Computed values

Calculations on Mo(CO)6 on Mo(321) with 10.8 preadsorbed H atoms per nm² (1.67 nm² of surface per periodic cell) with r²SCAN+rVV10//rev-vdW-DF2 (remark: the same calculation in rev-vdW-DF2 missed its lab check on clean surfaces; it may split as it lands; an adsorbed state may be short-lived) yield a coverage-induced change in adsorption energy from the clean surface (positive if weaker) of 1.81 eV.

With rev-vdW-DF2, we obtain for HCO on Ru(0001) with 5.9 preadsorbed Cl atoms per nm² (1.02 nm² of surface per periodic cell) (remark: this method missed its lab check on clean surfaces; an adsorbed state may be short-lived) a coverage-induced change in adsorption energy from the clean surface (positive if weaker) of 0.21 eV.